Simulation summary

Q: What does PBEsol on HSE06 geometries give for the Ga–vacancy complex (Ga_Sn–V_O) in rutile SnO2 (#136) (charge +2, spin 1/2, about Cs symmetry, nucleus: Sn with 6 O at 2.02 to 2.20 Å, 2.2 Å from the atom with the most spin) (remark: the isotropic part lacks core polarization)?
A: The isotropic ¹¹⁹Sn hyperfine coupling constant A_iso is 149 MHz and the anisotropic part (A∥ − a)/2 of the ¹¹⁹Sn hyperfine interaction is 4.25 MHz.